Computed values

According to DFT-r2SCAN, an O atom (bonded to 2 In and 2 Zn; to 2 In and 1 Zn without the defect; 2.86 Å from the defect) at an O vacancy (charge 0; the missing O was bonded to 1 Ga and 2 Zn; nearest metals Zn at 1.5 Å, Ga at 1.7 Å, Zn at 1.9 Å, Ga at 3.2 Å and In at 3.6 Å) in non-crystalline In–Ga–Zn oxide with [In]:[Ga]:[Zn] = 1:4:1 (remark: not checked against measurements; a learned potential made the glass; includes a lasting rearrangement of the glass; with the core hole its sign may differ) has an initial-state O 1s binding-energy shift (relative to its element's mean in the defect-free film) of 0.27 eV and an initial-state O 1s binding-energy shift (relative to the same atom without the defect) of 0.63 eV. According to TASK on r2SCAN geometries, Ga-site-doped GaSb (F-43m) with 2.7×10²⁰ Ge atoms per cm³ (1.56% of that sublattice) (neutral dopant repeated periodically, cell clamped at the dopant-free r2SCAN+rVV10 lattice, SO coupling ignored) (remark: not checked against measurements) has an energy of the conduction valley at L relative to the band edge (undoped host) of 0.217 eV and an energy of the conduction valley at 0.81 of the way from Γ to X relative to the band edge (undoped host) of 0.670 eV. At the HSE06 on r2SCAN geometries level, InSb (F-43m) with S on 6.25% of the Sb sites (9.0×10²⁰ cm⁻³) (periodic array of neutral dopants, at the undoped r2SCAN+rVV10 lattice, no spin-orbit coupling) (remark: not checked against measurements; the Fermi level is uncertain; the sampled k-points may miss some valleys) shows a Fermi level above the conduction band edge of 1.219 eV. At the r2SCAN on HSE06 geometries level, the silicon-magnesium pair (SiAl–MgAl) in theta-alumina (charge +1, spin 1/2, on the Al site with 4 O at a mean 1.77 Å and the Al site with 6 O at a mean 1.93 Å, about C1 symmetry, nucleus: O with 3 Al at 1.77 to 1.90 Å, 3.09 Å from the atom with the most spin) (remark: HSE06, which gave the structure, may spread the hole too far; in a test radical the isotropic part was over 25% off the all-electron value) shows an isotropic ¹⁷O hyperfine coupling a of -6.24 MHz and an axial ¹⁷O hyperfine coupling b (A∥ = a + 2b) of -7.25 MHz. At the DFT-HSE06 level, the manganese-germanium pair (MnGa–GeGa) in wurtzite gallium nitride (global-minimum configuration found for each charge state) (remark: it may have changed its form; not checked against measurements) shows a change in formation energy at -2% biaxial strain in the (001) plane (charge +1, Fermi level at the valence band top) of 60 meV. According to a mean-field microkinetic model on rev-vdW-DF2 (worse than guessing on published processes), the thermal ALD cycle TiI4 → purge → N2H4 → purge for TiN on the N/Ti-terminated (100) surface of TiN (doses: 10 Pa for 2 s then 100 Pa for 10 s, with 5 s purges) (remark: this model missed its lab check; the model lacks some of a nitride's states, so a lack of growth may be false; whether it grows is reversed if a metal atom can join or leave the film with one halogen; no growth of TiN; that may be false, as this functional puts deposition too far uphill) has a net N growth per cycle (400 °C) of 0.00 atoms/nm² and a net Ti growth per cycle (400 °C) of 0.00 atoms/nm². According to r2SCAN+rVV10//rev-vdW-DF2, SiHCl2 adsorbed on Si-terminated Mo3Si(110) precovered with 8.9 Si per nm² (1.35 nm² cell) (remark: the same calculation in rev-vdW-DF2 missed its lab check on clean surfaces) has a formation energy (against HCl(g), SiH4(g) and H2(g)) of -2.66 eV and a change in adsorption energy from the clean surface (positive if weaker) of 0.24 eV. According to rev-vdW-DF2//r2SCAN+rVV10, the removal of one surface atom as SiBr4(g) on Si(111) slab with Br surface coverage of 5.2 atoms per square nanometre, built from the bare (2×2) surface with adatoms and rest atoms (1.53 nm^2 surface supercell) (remark: not checked against measurements; a rebuilt layer, which a real surface needn't reach; an upper bound) has a removal energy (at the easiest site found, with any ligands taken from the surface) of 5.42 eV. At the harmonic transition-state theory on optB88-vdW//rev-vdW-DF2 level, O$_{2}$* splitting into 2 O* on Ru(0001) precovered with 1.3 hfac per nm² (1.59 nm² cell, hfac: hexafluoroacetylacetonate) (remark: the same calculation in rev-vdW-DF2 missed its lab check on clean surfaces' barriers; an adsorbed state may be short-lived; it may split as it lands; no saddle was found on the path) shows a log10 of the forward rate constant in s⁻¹ (200 °C) of 12.9, a log10 of the forward rate constant in s⁻¹ (300 °C) of 13.0 and a log10 of the forward rate constant in s⁻¹ (400 °C) of 13.1. According to DFT-HSE06, tin at the hafnium position (SnHf) in zircon-type hafnium silicate (charge +1, spin 1/2, about C1 symmetry, nucleus: Si with 4 O at 1.61 to 1.66 Å, 2.94 Å from the atom with the most spin) (remark: the isotropic part lacks core polarization) has an isotropic ²⁹Si hyperfine coupling a of 12.4 MHz and an axial ²⁹Si hyperfine coupling b (A∥ = a + 2b) of -0.55 MHz. According to transition-state theory on rev-vdW-DF2//r2SCAN+rVV10, the reaction SiF4(g) → SiF3* + F* (dissociative adsorption; the two halves go to the two atoms of one dimer) at whichever two nearby dimer atoms give the lowest path (bare Ge and bare Ge) on clean Ge(001)-(2×1) (periodic surface cell, 2.56 nm²) (remark: r2SCAN+rVV10 missed its lab check on barriers) has a log10 of the rate of crossing the barrier in s⁻¹ (from the gas at 1 Torr, per free site, 300 °C) of -3.3, a log10 of the rate of crossing the barrier in s⁻¹ (from the gas at 1 Torr, per free site, 400 °C) of -2.6, a log10 of the rate of crossing the barrier in s⁻¹ (from the gas at 1 Torr, per free site, 500 °C) of -2.0, a log10 of the rate constant of crossing the barrier in s⁻¹ (from the adsorbed state, 300 °C) of 4.7, a log10 of the rate constant of crossing the barrier in s⁻¹ (from the adsorbed state, 400 °C) of 5.6 and a log10 of the rate constant of crossing the barrier in s⁻¹ (from the adsorbed state, 500 °C) of 6.3. According to r2SCAN on HSE06 geometries, the tantalum-nitrogen pair (TaZr–NO) in monoclinic zirconia (charge +1, spin 1/2, on the O site with 3 Zr at a mean 2.09 Å, about C1 symmetry, nucleus: Zr with 6 O at 2.06 to 2.25 Å and 1 N at 2.18 Å, 2.18 Å from the atom with the most spin) (remark: hardly checked against measurements for such a metal; this charge is never the stable one; the isotropic part lacks core polarization; in a test radical the isotropic part was over 25% off the all-electron value) has an axial ⁹¹Zr hyperfine coupling b (A∥ = a + 2b) of -1.30 MHz.